Calculations on the electron-induced heterolytic cleavage RuO(OH) → Ru(OH)⁺ + O⁻ in the gas phase with B2GP-PLYP-D3(BJ)//ωB97X-D3(BJ) (remark: not checked against measurements; a ground state's spin is unsure) yield a 0 K thermochemical threshold energy of 11.78 eV. Calculations on wurtzite AlN carrying Be on the cation sublattice at 2.08% site occupancy and O on the anion sublattice at 2.08% site occupancy (zero pressure, one Al47BeN47O SQS) with HSE06 yield a longitudinal acoustic velocity along c (open circuit) of 11.17 km s⁻¹. Calculations on Al on Ga's site in ZnInGaO4 in R3m (ordered model, neutral, averaged over directions) with r²SCAN + T-matrix and Boltzmann transport (remark: this method missed its lab check; the real, disordered material conducts heat much less well) yield a κ_ph (T = 300 K, n_def = 1 × 10¹⁷ cm⁻³) of 24.8 W/m·K, a lattice thermal conductivity (LTC) with 1 × 10^18 defects/cm^3 at T = 300 K of 24.8 W/m·K, a k_L (300 K, defect conc. 1e19 cm⁻³) of 24.7 W/m·K, a lattice thermal conductivity (LTC) with 1 × 10^20 defects/cm^3 at T = 300 K of 24.0 W/m·K and a phonon thermal conductivity at 300 K and a defect density of 1 × 10²¹ cm⁻³ of 20.4 W/m·K. With RPBE//r²SCAN+rVV10, we obtain for the reaction HCl(g) → HCl(surface, split or whole) on initially bare a-HfO2 with 0.8 HCl adsorbed per nm² (1.20 nm² slab cell) (remark: not checked against measurements; one patch of a glass that a learned potential made) an avg. reaction energy, zero to current coverage of -1.83 eV. With ωB97X-D3(BJ), we obtain for gaseous MnOF2⁺ (triplet, cation of: difluorooxomanganese) a Hirshfeld atomic charge of Mn of 1.01 e, a Hirshfeld atomic charge of O of 0.10 e, a Hirshfeld atomic charge of each F of -0.05 e, a Hirshfeld spin density on Mn of 2.50, a Hirshfeld spin density on O of -0.73 and a Hirshfeld spin population ρ_spin of each F of 0.12. Calculations on a C atom (bonded to H and 2 C; one of 2 alike) of gaseous bis(acetylacetonato)platinum (Pt(acac)2) (isolated molecular species) with PBEsol ΔSCF on r²SCAN+rVV10 geometries (remark: its lab check passed, but lacked some of these elements) yield a C 1s ionization potential (IP, relative to vacuum, aligned to one experimental line) of 289.65 eV and a ΔE_B(C 1s) relative to C bound to 4 H in CH4(g) of -1.19 eV. With CCSD(T)//PBE0-D3(BJ), we obtain for the gas-phase reaction GaH2(NEtMe) → GaH + HNEtMe (remark: not checked against measurements) a heat of reaction at 298 K (ΔH, negative if exothermic) of 114.4 kJ/mol. With scalar-relativistic r²SCAN, we obtain for a neutral He atom interacting with a neutral Mg atom in vacuum (most stable electronic state found) an energy of the second-lowest electron configuration found relative to the lowest at r = 0.05 Å of 0.56 eV, an energy of the second-lowest electron configuration found relative to the lowest at r = 0.07 Å of 0.73 eV, an energy of the second-lowest electron configuration found relative to the lowest at r = 0.1 Å of 0.42 eV, an energy of the second-lowest electron configuration found relative to the lowest at r = 0.125 Å of 0.34 eV, an energy of the second-lowest electron configuration found relative to the lowest at r = 0.15 Å of 0.35 eV and an energy of the second-lowest electron configuration found relative to the lowest at r = 0.2 Å of 0.47 eV. Calculations on a C atom (bonded to 3 H and C; 3.8 Å above the adsorbate-free surface's top heavy atom) of intact adsorbed acetylacetone (enol) on (110) surface of molybdenum with a 2×1 superstructure of oxygen in threefold hollows at half-monolayer coverage (coverage 0.89 × 10¹⁴ cm⁻²) with r²SCAN ΔSCF on r²SCAN+rVV10 geometries (remark: not checked against measurements; at best metastable, as a reacted form is lower; the hole is probably overscreened in this small cell) yield a core-level C 1s binding-energy shift (relative to C bonded to 3 H and C in gaseous Hacac, 1.49 Å from its heavy neighbour, after adding the adsorbate-free surface's work function) of -0.46 eV and a final-state (screening) part of the C 1s shift (relative to C bonded to 3 H and C in gaseous Hacac, 1.49 Å from its heavy neighbour, after adding the adsorbate-free surface's work function) of -1.70 eV. Calculations on the gas-phase insertion MoO2F2 + SiF2 → MoO2(SiF3)F with ωB97X-D3(BJ) (remark: a species has a lower, rearranged form) yield a Mo···F distance for the cleaved bond in the product of 3.45 Å, a residual Mo···F Mayer bond order in the product after cleavage of that bond of 0.02, a length of the new molybdenum–silicon bond in the reaction product of 2.56 Å, a Mayer bond order of the new Mo-Si bond in the product of 0.91, a length of the new silicon–fluorine bond in the reaction product of 1.58 Å and a Mayer bond order of the new Si-F bond in the product of 1.17. Calculations on the etch step (*O)2SiF2 + CH2F2(g) → (*O)SiF3 + *OCH2F (CH2F2 breaking the Si-O back bond; once the site has reacted with 1 HF) on α-cristobalite SiO2(101) slab terminated by 4.9 single Si–OH groups per nm² of surface (A_cell = 1.63 nm²) with rev-vdW-DF2//r²SCAN+rVV10 (remark: r2SCAN+rVV10 missed its lab check on barriers) yield an E_a (from the adsorbed state) of 2.20 eV, a barrier height relative to the separated reactants of 1.92 eV, a backward barrier of 1.95 eV and an effective barrier (largest energy rise from an earlier to a later state along the pathway) of 2.20 eV. With LAK on r²SCAN geometries, we obtain for an O atom (neighbours Ga at 1.84 Å (which has 4 O), Ga at 1.86 Å (3 O), Zn at 2.02 Å (4 O); 3.1 Å from the defect) at an O vacancy (charge +1; the missing O was bonded to 2 Ga and 1 Zn; nearest metals Ga at 1.7 Å, Ga at 2.9 Å, Zn at 3.0 Å, Ga at 3.0 Å and Ga at 3.7 Å) in non-crystalline Ga-Zn oxide of metal composition Ga:Zn = 1:1 (remark: a learned potential made the glass; this form is never the stable one in HSE06) a s-orbital spin population in the atom's PAW sphere of 0.008 electrons and a p component of the local spin magnetization in the PAW sphere of 0.056 electrons. Calculations on the electron-induced heterolytic cleavage WCl5(C2H4) → WCl4(C2H4)⁺ + Cl⁻ in the gas phase with B2GP-PLYP-D3(BJ)//ωB97X-D3(BJ) (remark: not checked against measurements) yield a 0 K thermochemical threshold energy of 7.00 eV. Calculations on gaseous Cu(OH)⁻ (doublet, anion of: hydroxocopper) with ωB97X-D3(BJ) yield a harmonic vibrational frequency of mode 1 of 3 (ascending order) of 482 cm^-1, a harmonic vibrational frequency of mode 2 of 3 (ascending order) of 624 cm^-1 and a harmonic vibrational frequency of mode 3 of 3 (ascending order) of 3849 cm^-1. With PBEsol, we obtain for polar orthorhombic (Pca21) HfO2 with Lu on 3.12% of the cation sites and Ta on 3.12% of the cation sites (no applied stress, one quasirandom Hf30LuTaO64 supercell, single-domain homogeneous reversal, Pbcm-mediated, O crossing from one side of the cation planes to the other) (remark: not checked against measurements) a ΔE between final and initial polarization states, E_final − E_initial, with dopants kept on their original sites of 0.1 meV per formula unit and a P_sp (half the switching charge along c) of 67.8 μC/cm². With r²SCAN-D4/SMD//B3LYP-D4, we obtain for the aqueous cleavage of the Ge-Ge bond of GeHF2-GeH3 (a cluster model of germanium) by HF (3 further explicit waters, etchant at 1 mol/L, associative path) (remark: this method missed its lab check; the vibrations don't confirm a saddle; ωB97M-V's barriers for Ge and SiGe are far above those from measured etch rates) a largest free energy barrier at 25 °C measured from the reactants or any preceding minimum of 151.2 kJ/mol and a base-10 logarithm of the per-bond Eyring rate in s⁻¹ at 25 °C and an etchant concentration of 1 mol L⁻¹ of -13.7. With ωB97M-V//r²SCAN+rVV10, we obtain for SiCl2 on an unpassivated Si(100) wafer surface, p(2×2) with buckled dimers (molecularly adsorbed at 0.85 per nm²) (remark: the same calculation in r2SCAN+rVV10 missed its lab check; at best metastable, as a reacted form is lower in r2SCAN+rVV10) an E_ads (negative for stable adsorption) of -2.34 eV. With HSE06 on r²SCAN+rVV10 geometries, we obtain for polar orthorhombic (Pca21) HfO2 with Y on 6.25% of the cation sites and compensating vacancies on 1.56% of the O sites (stress-free, one SQS (Hf30Y2O63), homogeneous switching, polar layers become spacers and spacers become polar) (remark: another path to the same state is lower) a calculated band gap E_g (at the transition state) of 5.13 eV. With ωB97M-V//r²SCAN+rVV10, we obtain for the reaction NH2* + Hhfac → hfac* + NH3 (Hhfac = hexafluoroacetylacetone (enol)) on NH2/NH-terminated amorphous Si3N4 (4.3 NH2/nm², 4.3 NH/nm²) (in-plane cell area 1.16 nm²) (remark: r2SCAN+rVV10 missed its lab check on barriers; a lower path may exist; its edge-sharing tetrahedra may be unusually reactive; one patch of a glass that a learned potential made; the slab has a lower form) an activation barrier relative to the adsorbed state of 0.73 eV and a TS energy relative to separated reactants of -0.14 eV. Calculations on the gas-phase ion-pair formation e⁻ + GaCl3(NMe3) → GaCl2(NMe3)⁺ + Cl⁻ + e⁻ with B2GP-PLYP-D3(BJ)//ωB97X-D3(BJ) (remark: not checked against measurements) yield a 0 K thermochemical threshold energy of 7.31 eV. Calculations on one added water molecule (whole or as two hydroxyls) in amorphous In2O3 (at a site beside a void where it rests at charge 0 as two hydroxyls, with O bonded to In at 2.19 Å, In at 2.20 Å, In at 2.62 Å, and O bonded to In at 2.21 Å, In at 2.23 Å) with HISS (remark: a learned potential made the glass; not checked against measurements, and a related check on crystals missed; one site in one model) yield an E_2OH − E_molecule of -0.26 eV. Calculations on Y migration by the vacancy mechanism in α-Al2O3 in R-3c (path: the lowest for long-range travel, on Al's site, paired with a vacancy of Al, charge -3) with HSE06 (remark: a rival form or path lies close; not checked against measurements) yield a pressure derivative of the migration barrier, dE_m/dP of 5.0 Å³, a rate of change of the diffusion barrier with equibiaxial tensile strain in the (001) plane of -95 meV/%, a minimum strain derivative of the migration barrier over orientations, uniaxial stress along [100] (tensile strain positive) of -280 meV/% and a (∂E_m/∂ε)_max over orientations, uniaxial stress along [100], tension positive of 110 meV/%. With RPBE ΔSCF on r²SCAN+rVV10 geometries, we obtain for a surface Ru atom (bonded to 9 Ru, and to Cl of the adsorbate; 1.2 Å below the adsorbate-free surface's top heavy atom; one of 2 alike) beside intact adsorbed HfCl4 on Ru(0001), with a quarter layer of O in hcp hollows (2×2) (coverage 0.99 per nm²) (remark: its lab check passed, but had no case like this) a Ru 3d5/2 binding energy (referenced to the Fermi level, calibrated to one measured line) of 279.71 eV and a ΔE_B(Ru 3d5/2) relative to the substrate line of -0.28 eV. Calculations on the gas-phase dissociation CH2OH → HOCH + H (parent molecule: hydroxymethyl radical) with r²SCAN-D4//ωB97X-D3(BJ) (remark: not checked against measurements) yield a bond strength (BDE, 0 K) of 3.78 eV.